{"formula": "Mg3BN3", "sg": "P63/mmc", "case": "+1% biaxial strain in the (11-20) plane", "xc": "DFT-r2SCAN", "energy relative to the unstrained cell [meV/atom]": 1.423, "mean in-plane stress, positive in tension [GPa]": 2.005}
{"formula": "trigonal Rb₂TeO₃", "sg": "P321", "case": "+1.5% biaxial strain in the (0001) plane", "xc": "PET-OMAD-S (machine-learned potential)", "energy relative to the unstrained cell [meV/atom]": 1.685, "mean in-plane stress, positive in tension [GPa]": 0.767}
{"formula": "tetragonal AgBiF₄", "sg": "I4₁/amd", "case": "+2.4% biaxial strain in the (001) plane", "xc": "PET-MAD-S 1.6 (machine-learned potential)", "energy relative to the unstrained cell [meV/atom]": 6.680, "mean in-plane stress, positive in tension [GPa]": 2.886}
{"formula": "tetragonal AlB₂N₃", "sg": "P4̄m2", "case": "+0.5% biaxial strain in the (001) plane", "xc": "r2SCAN+D3(BJ)", "energy relative to the unstrained cell [meV/atom]": 0.617, "mean in-plane stress, positive in tension [GPa]": 3.237}